(10-1) monoclinic BiTl3F6 surface (P2_1/c)
functional: r2SCAN meta-GGA
specific surface energy: 0.15 J/m^2

NF3 (R3m), (13-41) surface
functional: r2SCAN meta-GGA
specific surface energy: 0.02 J/m^2

Bi2MnTiO6 (Pc), (010) surface
functional: r2SCAN+U
specific surface energy: 0.78 J/m^2

(010) orthorhombic Pt6TaHf2 surface (Cmcm)
functional: r2SCAN meta-GGA
specific surface energy: 1.70 J/m^2

(2-1-12) trigonal ScCa2Sr6O9 surface (P-31m)
functional: r2SCAN meta-GGA
specific surface energy: 0.43 J/m^2

(001) orthorhombic ordered In0.5Ga0.5S surface (Pnma)
functional: r2SCAN+rVV10
specific surface energy: 0.68 J/m^2

(10-10) hexagonal Mo3Zn2O8 surface (P6_3mc)
functional: r2SCAN+U
specific surface energy: 1.93 J/m^2

(111) tetragonal Hf3Ge surface (P4_2/n)
functional: r2SCAN meta-GGA
specific surface energy: 2.02 J/m^2

(01-12) trigonal NiBeO2 surface (P3m1)
functional: r2SCAN+U
specific surface energy: 1.06 J/m^2

(01-13) trigonal Cr2Ni2Ge2O9 surface (P-3c1)
functional: r2SCAN+U
remark: may be polar
specific surface energy: 1.67 J/m^2

(20-1) monoclinic PdTl2As4Se8 surface (C2/c)
functional: r2SCAN+rVV10
remark: may be polar
specific surface energy: 0.31 J/m^2

(001) tetragonal Ir2BaAs2 surface (I4/mmm)
functional: r2SCAN meta-GGA
specific surface energy: 0.59 J/m^2